Calculated properties

a single Ni adatom at a B step (with a triangular microfacet) of Hf(0001) / RPBE (remark: the program warned about an electronic state) / energy at the step's foot relative to the terrace -0.366 eV